Computed values

MgNiO2 (R-3m); PBEsol; lowest optical phonon at the zone centre (negative if imaginary) 234.9 cm⁻¹
Li2CuBi (Fm-3m, No. 225), under 12 GPa; PBEsol; lowest optical phonon at the zone centre (negative if imaginary) 99.77 cm⁻¹
Na2SiO3 (Cmc21, No. 36); PBEsol; lowest optical phonon at the zone centre (negative if imaginary) 135.6 cm⁻¹; mean electronic relative permittivity 2.454; long-wavelength refractive index (mean over directions) 1.567 [expt.: refractive index 1.52 (298 K, solid)]
Al3PAs2 (P3m1, No. 156); PET-OMAD-S (machine-learned potential); lowest optical phonon at the zone centre (negative if imaginary) 61.39 cm⁻¹
In4PAs3 (I-42m, No. 121); PET-OMAD-S (machine-learned potential); lowest optical phonon at the zone centre (negative if imaginary) 52.73 cm⁻¹
PbZrO3 (Pm-3m, No. 221), at the lattice parameters of PbTiO3; MACE-MPA-0 (machine-learned potential); lowest optical phonon at the zone centre (negative if imaginary) -171.1 cm⁻¹
Pb2SeTe (P3m1, No. 156), at the lattice parameters of Hg2SeTe; MACE-MPA-0 (machine-learned potential); lowest optical phonon at the zone centre (negative if imaginary) 27.59 cm⁻¹
1T-HfS2 (P-3m1), +3% biaxial strain in the (0001) plane, other dimensions held; PBE+D3(BJ); lowest optical phonon at the zone centre (negative if imaginary) 146.7 cm⁻¹